With TASK, we obtain for near-interface V_O in a HfO2/SiO2/Si(110) heterostructure (0.6 Å into the amorphous SiO2 from interface 2, the first interface of SiO2 with HfO2, at a site bonded to 2 Hf + 1 Si) (remark: one site in one model; one charge is only metastable; not converged with the cell's size; the same calculation in HSE06 missed its lab check) a Fermi energy relative to the Si VBM at which charge states +2 and +1 are equally stable of 1.16 eV. With TASK, we obtain for a Si dangling bond (backed by three Si, a centre of the Pb family) near the interface of nitrided SiO2 on Si(110) (0.8 Å into the Si from interface 1) (remark: one site in one model; one charge is only metastable; the same calculation in HSE06 failed its lab check) a Fermi energy relative to the Si VBM at which charge states +1 and 0 are equally stable of -0.22 eV. Calculations on nitrogen vacancy (V_N) in the vicinity of the Si3N4/Si(001) interface (0.2 Å from interface 2 in a-Si3N4, coordinated by 3 Si) with r2SCAN (remark: one site in one model; one charge is only metastable; the same calculation in HSE06 missed its lab check) yield a Fermi energy relative to the Si VBM at which charge states +3 and +2 are equally stable of -0.17 eV. Calculations on interstitial H near the interface of Si4O5N2 on Si(001) (8.2 Å into the Si from interface 2, bonded to 2 Si at charge +1, bonded to 1 Si at charge -1) with TASK (remark: one site in one model; a metastable level in HSE06; the same calculation in HSE06 missed its lab check) yield a Fermi energy relative to the Si VBM at which charge states +1 and 0 are equally stable of 0.66 eV and a Fermi energy relative to the Si VBM at which charge states 0 and -1 are equally stable of 0.65 eV. Calculations on an O vacancy near the interface of HfO2 on Si(001) (0.3 Å into the amorphous HfO2 from interface 1, the upper (001) face of Si against HfO2, at a site bonded to 1 Hf + 2 Si) with HISS (remark: one site in one model; one charge is only metastable; the defect moves or rebonds away from this site; a nearby site is lower; a lower structure may be missing; the same calculation in HSE06 missed its lab check) yield a Fermi energy relative to the Si VBM at which charge states +2 and 0 are equally stable of -0.05 eV. With TASK, we obtain for interstitial H near the interface of Hf0.5Zr0.5O2/SiO2 on Si(001) (1.5 Å into the amorphous Hf0.5Zr0.5O2 from interface 3, the second interface of SiO2 with Hf0.5Zr0.5O2, bonded to 1 O at charge +1, bonded to 1 Hf at charge -1) (remark: one site in one model; the same calculation in HSE06 missed its lab check) a Fermi energy relative to the Si VBM at which charge states +1 and -1 are equally stable of 0.48 eV. Calculations on a Si dangling bond (backed by two Si and one O) with P in place of the Si near the interface of Al2O3 on Si(001) (0.6 Å from the bottom Al2O3/Si(001) interface (interface 2), on the Si side) with HISS (remark: one site in one model; the same calculation in HSE06 missed its lab check) yield a Fermi energy relative to the Si VBM at which charge states 0 and -1 are equally stable of 0.22 eV and a Fermi energy relative to the Si VBM at which charge states -1 and -2 are equally stable of 1.22 eV.